DFT results

optB88-vdW//rev-vdW-DF2 gives an adlayer of NH on Si-terminated CoSi2(111) (1.12 nm² cell) (remark: not checked against measurements; the surface itself rearranges) an integral formation energy per adsorbate at 3.6 nm⁻², NH₃(g)/H₂(g) references of -0.17 eV, an integral formation energy per adsorbate at 9.9 nm⁻², NH₃(g)/H₂(g) references of -0.11 eV, an integral formation energy per adsorbate at 10.8 nm⁻², NH₃(g)/H₂(g) references of -0.09 eV, an integral formation energy per adsorbate at 11.7 nm⁻², NH₃(g)/H₂(g) references of -0.06 eV and an integral formation energy per adsorbate at 15.2 nm⁻², NH₃(g)/H₂(g) references of 0.01 eV.
optB88-vdW//rev-vdW-DF2 gives F adatom overlayer on Mo(111) (in-plane cell area 1.2 nm²) (remark: the surface itself rearranges; at best metastable in rev-vdW-DF2; may be far too high, as forms that rebuild the surface were set aside) a ΔEf per adsorbate at 21.6 nm^-2 vs. F₂(g), mean of -3.39 eV.
r²SCAN+rVV10//rev-vdW-DF2 gives CHC* on Ru(10-11) (in-plane cell area 0.93 nm²) (remark: a forced packing, past saturation) an integral formation energy per adsorbate at 10.8 nm⁻², CH₄(g)/H₂(g) references of 3.07 eV.
r²SCAN+rVV10//rev-vdW-DF2 predicts that an adlayer of atomic Cl on Si-terminated C49-TiSi2(021) (axes a < c < b) (1.36 nm² cell) (remark: not checked against measurements; the surface itself rearranges; may be far too high, as forms that rebuild the surface were set aside) has a ΔEf per adsorbate at 12.5 nm^-2 vs. Cl₂(g), mean of -1.83 eV.
optB88-vdW//rev-vdW-DF2 gives an adlayer of Cp on Si-terminated HfSi(210) (axes b < c < a) (in-plane cell area 2.14 nm²) (remark: not checked against measurements) an integral formation energy per adsorbate at 0.5 nm⁻², CH₄(g)/H₂(g) references of 4.35 eV, an integral formation energy per adsorbate at 0.9 nm⁻², CH₄(g)/H₂(g) references of 4.34 eV, an integral formation energy per adsorbate at 1.4 nm⁻², CH₄(g)/H₂(g) references of 4.34 eV, an integral formation energy per adsorbate at 1.9 nm⁻², CH₄(g)/H₂(g) references of 4.35 eV, an integral formation energy per adsorbate at 2.3 nm⁻², CH₄(g)/H₂(g) references of 4.42 eV and an integral formation energy per adsorbate at 2.8 nm⁻², CH₄(g)/H₂(g) references of 4.47 eV.
rev-vdW-DF2 predicts that an adlayer of MoCp on Si-terminated hexagonal MoSi2(10-11) (in-plane cell area 1.07 nm²) (remark: not checked against measurements; the surface itself rearranges) has an average formation energy per adsorbate with respect to solid Mo, CH₄ gas and H₂ gas, 4.7 adsorbates/nm² of 5.20 eV.
RPBE//rev-vdW-DF2 predicts that an adlayer of NH on Al-terminated θ-CuAl2(001) (1.46 nm² cell) (remark: not checked against measurements; the surface itself rearranges; lies above a mixture of thinner and denser layers in rev-vdW-DF2) has an integral formation energy per adsorbate at 6.8 nm⁻², NH₃(g)/H₂(g) references of -0.87 eV.
r²SCAN+rVV10//rev-vdW-DF2 predicts that a NH₂ adsorbate layer on the Al-terminated (110) surface of γ-TiAl (in-plane cell area 1.37 nm²) (remark: not checked against measurements; the surface itself rearranges; at best metastable in rev-vdW-DF2; the slab's lower magnetic state isn't used) has an integral formation energy per adsorbate at 13.1 nm⁻², NH₃(g)/H₂(g) references of -0.59 eV and an integral formation energy per adsorbate at 16.1 nm⁻², NH₃(g)/H₂(g) references of -0.39 eV.
optB88-vdW//rev-vdW-DF2 gives an adlayer of atomic Si on Ru/Si-terminated CsCl-type RuSi(110) (in-plane cell area 0.97 nm²) (remark: not checked against measurements) an integral formation energy per adsorbate at 1.0 nm⁻², SiH₄(g)/H₂(g) references of 0.05 eV, an integral formation energy per adsorbate at 10.3 nm⁻², SiH₄(g)/H₂(g) references of -0.20 eV, an integral formation energy per adsorbate at 12.3 nm⁻², SiH₄(g)/H₂(g) references of -0.23 eV and an integral formation energy per adsorbate at 14.4 nm⁻², SiH₄(g)/H₂(g) references of -0.15 eV.
optB88-vdW//rev-vdW-DF2 predicts that Si-terminated NiSi₂(111) with an adlayer of C atoms (in-plane cell area 1.15 nm²) (remark: not checked against measurements) has an integral formation energy per adsorbate at 0.9 nm⁻², CH₄(g)/H₂(g) references of 3.05 eV.
RPBE//rev-vdW-DF2 gives an adsorption layer of CH₃O on the (10-11) facet of epsilon-phase TaN with nitrogen termination (in-plane cell area 1.12 nm²) (remark: not checked against measurements) a Ē_f per adsorbate (θ = 8.9 nm⁻², zero of energy: CH₄(g), H₂O(g), H₂(g)) of 0.48 eV and a Ē_f per adsorbate (θ = 10.7 nm⁻², zero of energy: CH₄(g), H₂O(g), H₂(g)) of 0.85 eV.
r²SCAN+rVV10//rev-vdW-DF2 gives N(CH₃)₂* on Ni/Si-terminated NiSi(111) (in-plane cell area 1.16 nm²) (remark: not checked against measurements) a Ē_f per adsorbate (θ = 0.9 nm⁻², zero of energy: CH₄(g), NH₃(g), H₂(g)) of 0.75 eV, a Ē_f per adsorbate (θ = 1.7 nm⁻², zero of energy: CH₄(g), NH₃(g), H₂(g)) of 0.76 eV, a Ē_f per adsorbate (θ = 2.6 nm⁻², zero of energy: CH₄(g), NH₃(g), H₂(g)) of 0.76 eV, a Ē_f per adsorbate (θ = 3.5 nm⁻², zero of energy: CH₄(g), NH₃(g), H₂(g)) of 0.90 eV, a Ē_f per adsorbate (θ = 4.3 nm⁻², zero of energy: CH₄(g), NH₃(g), H₂(g)) of 1.05 eV and a Ē_f per adsorbate (θ = 5.2 nm⁻², zero of energy: CH₄(g), NH₃(g), H₂(g)) of 1.25 eV.
r²SCAN+rVV10//rev-vdW-DF2 predicts that an adlayer of Me-amd on Ni-terminated δ-Ni2Si(100) (axes b < a < c) (1.05 nm² cell, Me-amd: N,N'-dimethylacetamidinate) (remark: not checked against measurements; the surface itself rearranges; a forced packing, past saturation) has a Ē_f per adsorbate (θ = 4.8 nm⁻², zero of energy: CH₄(g), NH₃(g), H₂(g)) of 4.73 eV.
RPBE//rev-vdW-DF2 predicts that the SiH₃ adlayer on the Si-terminated Mo₅Si₃(110) surface (in-plane cell area 1.01 nm²) (remark: not checked against measurements) has an integral formation energy per adsorbate at 1.0 nm⁻², SiH₄(g)/H₂(g) references of -0.81 eV, an integral formation energy per adsorbate at 2.0 nm⁻², SiH₄(g)/H₂(g) references of -0.75 eV, an integral formation energy per adsorbate at 3.0 nm⁻², SiH₄(g)/H₂(g) references of -0.69 eV, an integral formation energy per adsorbate at 5.0 nm⁻², SiH₄(g)/H₂(g) references of -0.44 eV, an integral formation energy per adsorbate at 6.0 nm⁻², SiH₄(g)/H₂(g) references of -0.37 eV and an integral formation energy per adsorbate at 7.0 nm⁻², SiH₄(g)/H₂(g) references of -0.20 eV.
rev-vdW-DF2 gives CH₃O* on Co/Si-terminated CoSi(100) (in-plane cell area 1.17 nm²) (remark: not checked against measurements; the surface itself rearranges; at best metastable in rev-vdW-DF2; may be far too high, as forms that rebuild the surface were set aside) a Ē_f per adsorbate (θ = 12.8 nm⁻², zero of energy: CH₄(g), H₂O(g), H₂(g)) of 1.39 eV.
optB88-vdW//rev-vdW-DF2 predicts that an adlayer of N(CH₃)₂ on Si-terminated IrSi(011) (axes b < a < c) (in-plane cell area 1.57 nm²) (remark: not checked against measurements) has a Ē_f per adsorbate (θ = 4.4 nm⁻², zero of energy: CH₄(g), NH₃(g), H₂(g)) of 0.71 eV and a Ē_f per adsorbate (θ = 5.1 nm⁻², zero of energy: CH₄(g), NH₃(g), H₂(g)) of 0.79 eV.